Compound; System; Theory; Remark; Average reaction energy per adsorbate (uncoated surface and gas as reference, negative = favourable) [eV]; Work function Φ of the uncoated substrate [eV]
adsorbate-free Cu(111) surface; ordered monolayer of the sulfonic acid C10H5F17O3S (R-SO3H → RSO3* + ½ H2, R = 1H,1H,2H,2H-perfluorodecyl), Γ = 2.6 molecules nm⁻², 1/cell; r2SCAN+rVV10 on rev-vdW-DF2 geometries; not checked against measurements; -1.95; 4.97